First-principles data

Q: What does DFT (r2SCAN) give for Ag3AsO4 (space group P-43n, no. 218) (same cell size and shape as Ag3PO4)?
A: The softest optical mode frequency at q = 0 (negative if unstable) is -37.70 cm-1.